1. alpha-quartz GeO2 (space group P3121), Al on Ge's site next to Si on Ge's site, charge 0, spin 1/2, about C1 symmetry, nucleus: Si with 4 O at 1.60 to 1.63 Å, part of the defect, 3.48 Å from the atom with the most spin: DD-PBE0 on HSE06 geometries (remark: HSE06, which gave the structure, may spread the hole too far; the isotropic part lacks core polarization) Si-29 contact hyperfine constant 1.15 MHz, ²⁹Si anisotropic hyperfine parameter b (with A∥ = a + 2b) -0.34 MHz
2. ordered Mg0.75Cd0.25Te (space group P-43m), silver substitutional on magnesium, ordered alloy: HSE06 upper limit of the stable charge-state range 1 e, lowest stable charge state -1 e
3. HfO2 (space group Pca21), F on O's site next to La on Hf's site, in its lowest form at each charge: DD-r²SCAN (remark: not checked against measurements) P_min (q = -2, EF at VBM), lowest principal value of the elastic dipole tensor Pij (P > 0 for expansion) 17.6 eV, intermediate principal value of the elastic dipole tensor (positive = expansive) for charge state -2, Fermi level at the VBM 20.1 eV, largest principal value of the elastic dipole tensor in charge state -2 with the Fermi level at the VBM (positive for lattice expansion) 34.3 eV
4. Ru(CH3CH(CH2)CH3)Cl3* ⟶ Ru(CH3C(CH2)CH3)Cl3* + H* on the (110) surface of RuAl terminated by Al and Ru: rev-vdW-DF2 (remark: this method puts whole depositions too far uphill) reaction energy at infinite separation of the adsorbed species -0.17 eV
5. the reaction SiH4* + Br* → SiH3* + HBr* on Mo/Si-terminated tetragonal MoSi2(110): harmonic transition-state theory on rev-vdW-DF2 (remark: this method missed its lab check on barriers) log10 of the forward rate constant in s⁻¹ at 200 °C, per site at unit coverages -0.5, log10 of the forward rate constant in s⁻¹ at 300 °C, per site at unit coverages 1.9, log10 of the forward rate constant in s⁻¹ at 400 °C, per site at unit coverages 3.5, log10(k_rev/s⁻¹) at 300 °C, per site at unit coverages 12.8
6. β-Si3N4 (space group P63/m), magnesium-titanium pair (Mg_Si–Ti_Si), minimum-energy configuration at every charge state: HSE06 (remark: not checked against measurements) change in defect formation energy at -1.5% volumetric strain under hydrostatic deformation, charge state -2, Fermi level at the VBM 408 meV, change in defect formation energy at +1.5% volumetric strain under hydrostatic deformation, charge state -2, Fermi level at the VBM -407 meV, ΔE_form (-2% biaxial strain, (001) plane, q = -2, EF at VBM) 568 meV, ΔE_form (+2% biaxial strain, (001) plane, q = -2, EF at VBM) -680 meV, formation energy at -1% strain under [100] uniaxial stress relative to the unstrained crystal, charge state -2, energetically most favourable orientation, Fermi level at the valence band maximum 52 meV, formation energy at +1% strain under [100] uniaxial stress relative to the unstrained crystal, charge state -2, energetically most favourable orientation, Fermi level at the valence band maximum -122 meV
7. bixbyite In2O3 (space group Ia-3), Ga on In's site next to Mo on In's site, charge +1, spin 1, on the In site with 6 O at a mean 2.18 Å and the In site with 6 O at a mean 2.19 Å, about C1 symmetry, nucleus: In with 6 O at 2.11 to 2.28 Å, 3.38 Å from the atom with the most spin: DD-PBE0 on HSE06 geometries (remark: the isotropic part lacks core polarization) ¹¹⁵In isotropic hyperfine constant 71.6 MHz, b(¹¹⁵In) (A∥ = a + 2b) 1.15 MHz
8. ordered Hf0.5Zr0.5O2 (space group Pc), gallium-scandium pair (Ga_Hf–Sc_Hf), polar orthorhombic phase, Hf and Zr in alternate (001) planes, charge -1, spin 1/2, about C1 symmetry, nucleus: O with 1 Hf at 2.03 Å, 1 Ga at 2.06 Å and 1 Zr at 2.15 Å, 2.52 Å from the atom with the most spin: HSE06 (remark: this charge is never the stable one) integrated p spin density inside the atomic PAW sphere 0.078 electrons
9. gaseous IrO(OH), name: hydroxooxoiridium: G0W0@ωB97X-D3(BJ)//ωB97X-D3(BJ) (remark: not checked against measurements) EB of occupied level 1 (numbered from the HOMO, degenerate levels grouped) 9.5 eV, EB of occupied level 2 (numbered from the HOMO, degenerate levels grouped) 10.3 eV, EB of occupied level 3 (numbered from the HOMO, degenerate levels grouped) 13.3 eV, EB of occupied level 4 (numbered from the HOMO, degenerate levels grouped) 14.6 eV, EB of occupied level 5 (numbered from the HOMO, degenerate levels grouped) 15.3 eV, EB of occupied level 6 (numbered from the HOMO, degenerate levels grouped) 20.1 eV
10. wurtzite AlN (space group P63mc), Mg on Al's site next to Ti on Al's site, charge -1, spin 1/2, about Cs symmetry, nucleus: Ti with 4 N at 1.90 to 2.09 Å, part of the defect and with the most spin: PBEsol on HSE06 geometries site spin magnetisation (Voronoi-cell integration) 0.789 electrons
11. alpha-quartz SiO2 (space group P3221), rhenium substitutional on silicon, charge +1, spin 1, about C2 symmetry, nucleus: O with 2 Si at 1.60 to 1.62 Å, 3.99 Å from the atom with the most spin, mean of 2 alike: PBEsol on HSE06 geometries a_iso(¹⁷O) -0.42 MHz, anisotropic ¹⁷O hyperfine coupling constant b (A∥ = a + 2b) -0.39 MHz, ¹⁷O quadrupolar coupling constant CQ -5.13 MHz, site spin magnetisation (Voronoi-cell integration) 0.003 electrons
12. GdScO3 (perovskite), (111)-oriented single-domain P21/c film, misfit strain um = +2%, pseudocubic axes ordered a ≤ b ≤ c, 0 K, fixed-strain boundary conditions: LDA (remark: not checked against measurements) secant permittivity along the film normal between ±1 MV/cm 25.7, out-of-plane polarization change ΔP⊥ under an applied field of 1 MV/cm 2.19 μC cm⁻², dielectric energy storage density under a field of 1 MV/cm perpendicular to the film 1.10 J/cm³
13. H/Ge(100)-(2×1) with H-Ge-Ge-H dimers, etch step (*Ge)2(*GeH)Ge• + CH3Cl(g) → (*Ge)2(*GeH)GeCl + CH3(g) (the dangling bond taking Cl from CH3Cl), cell area 1.28 nm²: rev-vdW-DF2//r²SCAN+rVV10 (remark: not checked against measurements) E_ads of the reactant (negative if bound) -0.24 eV, relative energy of the separated products (separated reactants = 0) 0.14 eV, energy change on forming the adsorbed products from the separated reactants 0.07 eV, E_des of the gaseous product 0.07 eV
14. Si-C bond cleavage of the SiF3-C2H5 cluster by the OH⁻ anion in aqueous solution (pristine or plasma-exposed low-k film model), 1 M etchant, 3 more waters treated explicitly, associative channel: PBE0-D3(BJ)/SMD//B3LYP-D4 (remark: this method missed its lab check) reactant-complex free energy at 25 °C, referenced to the free reactants 35.5 kJ/mol, ΔG‡(TS1) vs. separated reactants (Si–O formation + H transfer, 25 °C) 38.8 kJ/mol, Gibbs free energy change for forming the intermediate adduct from the separated reactants at 25 °C -36.3 kJ/mol, ΔG(TS2) relative to separated reactants at 25 °C, Si–O forms, Si–C breaks and H transfers 101.2 kJ/mol, G(product complex) − G(separated reactants) at 25 °C -136.9 kJ/mol
15. antipolar Pbca phase of HfO2 with In substituted on 6.25% of the cation sites and 1.56% of the O sites vacant for charge compensation, in-plane lattice fixed to the polar phase's (111) plane at 0% biaxial strain, most stable orientation of this phase, one Hf30In2O63 special quasirandom structure: r²SCAN+rVV10 (remark: not checked against measurements) shortest pseudocubic lattice parameter 5.014 angstrom, intermediate edge length of the pseudocubic cell 5.047 angstrom, longest edge of the pseudocubic cell 5.228 angstrom
16. amorphous In-Ga-Zn oxide (In:Ga:Zn = 1:2:1), Zn atom (with a share of the trapped electrons; neighbours O at 1.97, 2.11 and 2.15 Å; nearest metal Ga at 2.58 Å; 1.71 Å from the defect) at an O vacancy holding one H (charge -1; as H on metal; the missing O was bonded to 1 In, 1 Ga and 1 Zn; nearest metals Ga at 1.6 Å, Zn at 1.7 Å, In at 2.5 Å, Zn at 3.2 Å and Ga at 3.2 Å): r2SCAN (remark: a learned potential made the glass; metals trap two of the electrons, and in HSE06 such forms are almost never as stable as charge +1) number of s electrons gained within the atom's sphere on introducing the defect 0.06